Computed values

Calculations on the reaction O-AlMe(OiPr)* + OH → O-Al(OH)(OiPr)* + Me (ligand's substitution by a radical; following O-H* + AlMe2(OiPr) → O-AlMe(OiPr)* + CH4; the grafted Al is bonded to one O and one OH of the surface) on α-cristobalite SiO2(101) with 4.9 single Si-OH groups per nm² (1.63 nm² slab cell) with HSE06-D3(BJ)//r2SCAN+rVV10 (remark: not checked against measurements; a barrierless path may exist; an electron probably moves on adsorption; the saddle may be that of another motion; the surface has already gained unpaired spins) yield an activation energy from the adsorbed state of 0.40 eV.